Simulation summary

crystal & space group & method & result \\
\hline
ScMg2Al & Cmcm, no. 63 & r2SCAN & principal component of the electric field gradient at the scandium site -1.29 ×10²¹ V/m²; EFG asymmetry parameter η at the Sc site 0.47; absolute value of eQV_zz/h at the scandium nucleus 6.85 MHz; highest-frequency Sc NQR line 1.44 MHz; principal component of the electric field gradient at the magnesium site 0.81 ×10²¹ V/m²; EFG asymmetry parameter η at the Mg site 0.48 \\
Zr5B6 & Cmmm, no. 65 & r2SCAN & calculated band gap 0.00 eV \\
MgHfV2O6 & P1, no. 1 & r2SCAN+U & V-site μ_spin magnitude (incl. SOC) 1.50 μB \\
Tl2PbTcCl8 & P-1 & r2SCAN+rVV10 shifted to the HSE06 gap & n_∞ 2.15; optical dielectric constant 4.63; index of refraction n for 589 nm light 2.36; long-wavelength Δn 0.177; optical birefringence at 589 nm 0.272; optical absorption edge at 1 μm⁻¹ (direct transitions only) 2.32 eV \\
Sc2ZnB6 & Pbam, no. 55 & r2SCAN & PDOS(E_F) of scandium 3d orbitals per eV per atom of Sc 0.43; PDOS(E_F) of zinc 3d orbitals per eV per atom of Zn 0.030; PDOS(E_F) of boron 2p orbitals per eV per atom of B 0.11 \\
Pd5Bi & Cmme, no. 67 & r2SCAN & R(450 nm) 57 %; R(550 nm) 63 %; R(633 nm) 65 %; R(650 nm) 66 % \\
Mn3GeBr8 & R-3m & r2SCAN+U+rVV10 shifted to the HSE06 gap & optical absorption edge at 1 μm⁻¹ (direct transitions only) 4.08 eV; calculated absorption edge offset above E_g 0.29 eV; optical absorption edge at 10 μm⁻¹ (direct transitions only) 4.23 eV; 589 nm absorption coefficient due to k-conserving transitions 0.00 per μm; theoretical maximum power conversion efficiency of a 0.5 μm thick solar cell from direct absorption 0.0 % \\
LiNO2·H2O & P21/c, no. 14 & r2SCAN+rVV10 & effective mass of holes along c* 3.6 m₀; hole eff. mass (a direction) 14 m₀; hole effective mass along [010] 29 m₀ \\